First-principles data

crystal & space group & system & functional & remark & result \\
\hline
Fe$_4$Co$_3$ & - & thin film exposing the (001) face, about 10 Å thick ({100} on the underlying cubic axes) & WC & - & net spin moment 2.4 μB per atom \\
W$_3$Mo$_2$(0001) & #166 & 4.5 Å film & DFT (r2SCAN) & - & work function Φ 4.0 eV \\
iron orthovanadate & #119 & substitutional W impurity at the vanadium site (W$_{V}$), 1 in 4 & EV93 & doubtful & total spin moment per cell 0.002 μ_B; largest single-site spin moment (m$_{max}$) 3.761 μ_B \\
GeSi$_4$C & #44 & neutral C-on-Si antisite defect (C$_{Si}$) (next to 1 Ge and 3 Si), 30-atom cell & DFT (r2SCAN) & - & DOS near E$_F$ (about ±0.4 eV) 0.021 states/eV per atom \\
Mg$_6$Se$_2$STe$_3$ & #157 & - & DFT (PBEsol) & - & static dielectric constant 8 \\
Sc$_3$Hf$_2$N$_4$(001) & #12 & 20.2 Å film & HISS & - & DOS near E$_F$ (about ±0.2 eV) 0.309 states/eV per atom \\
Y$_8$Ti & #139 & - & hybrid DFT (HSE06) & - & DOS near E$_F$ (about ±0.2 eV) 1.211 states/eV per atom \\
Sn$_3$PtS$_7$Te & #160 & neutral S-on-Sn antisite defect (S$_{Sn}$), 24-atom cell, from the pure elements & BLYP & doubtful: it includes the strain energy of another functional's geometry & ΔE$_f$ 2.3 eV \\
K$_2$CdCl$_4$ & #12 & - & DFT (PBEsol) & without LO-TO splitting & maximum zone-center phonon frequency (no LO-TO splitting) 237 cm^-1 \\
Cl4GaOTa & C2 & 2D form, 1L & hybrid DFT (HSE06) & - & computed band gap E$_g$ 2.8 eV \\
Ti3ZnAl2 & P4/mmm & (101) surface, 10.8 Å film & DFT (r2SCAN) & - & DOS near E$_F$ (about ±0.2 eV) 0.941 states/eV per atom \\
Y$_4$SbBi$_3$ & #13 & substitutional Te impurity at the Bi site (Te$_{Bi}$) (site 3 of 3), 16.7% Te & DFT (r2SCAN) & - & a 7.687 Å; b-axis lattice constant 8.873 Å; c lattice constant 7.685 Å; average distance from the dopant site to its 6 nearest neighbors 3.167 Å; relative change in volume per atom -0.935 % \\